Compound; Space group; Case; Theory; Remark; Result
manganese aluminium boride MAB phase (100) surface; -; 5.7 Å film; PET-OMat-S (machine-learned potential); -; surface energy 3.0 J/m2
Sc2InAlN4; Pmmm; -; PBE; doubtful: the cell and its end members may not have kept one structure; energy of mixing from Sc3AlN4 and In3AlN4 in the Pmmm structure 16.62 meV/atom
BeGePAs; R3m; Be_Ge[0], 28-atom cell; LDA; -; density of states within about 0.4 eV of the Fermi level 0.190 states/eV per atom
La2Al3In; Pmm2; Zn_Al (next to 2 Al and 1 In), 16.7% Zn; PBEsol; -; density of states within about 0.4 eV of the Fermi level 0.621 states/eV per atom
TiTaC; -; (11-20) film, about 9 Å thick, with Al for the outermost Ta; PBEsol; -; density of states within about 0.2 eV of the Fermi level 0.593 states/eV per atom
Cd8Se4Te3S; R3m; -; PBE; doubtful: the gap is so narrow that the bands may be inverted; hole mass (harmonic mean over directions) 0.120 m_e
Ge3Si3N8; Pm; C substituting for N (site 4 of 8), 1 in 16; PBEsol; -; "net spin moment of the cell 1 μB; largest spin moment on one atom 0.242 μB"
TeSe7; Pm-3m; -; LDA; -; density of states within about 0.4 eV of the Fermi level 0.525 states/eV per atom
Sc2SeTe2 (11-20) surface; P-6m2; 6.5 Å film; PBE; -; density of states within about 0.2 eV of the Fermi level 0.376 states/eV per atom
Si2CGe; P3m1; (11-20) surface, 5.2 Å film; PBE; -; density of states within about 0.2 eV of the Fermi level 0.173 states/eV per atom
P-gold monobromide; -; sheet, 3 layers; PBE+D3; -; computed smallest direct gap 1.694 eV
PtPdSi2 (010) surface; P21/m; 5.3 Å film; LDA; -; work function 5.0 eV
In2AlP3 (010) surface; Imm2; 18.2 Å film; RPBE; doubtful: it includes the strain energy of another functional's geometry; surface energy 0.5 J/m2
ZrTiSi4 (001) surface; P2/c; 4.3 Å film; PBEsol; -; density of states within about 0.2 eV of the Fermi level 0.498 states/eV per atom
In2Ga2As3Sb; Pm; As_Ga[0] (next to 4 As), 32-atom cell, from the pure elements; PET-OMat-S (machine-learned potential); -; formation energy 1.5 eV
BiAsSb6Se12; Pm; -; r²SCAN+D3(BJ); doubtful: it includes the strain energy of another functional's geometry; energy of mixing from BiSb3Se6 and AsSb3Se6 in the R3m structure -1.961 meV/atom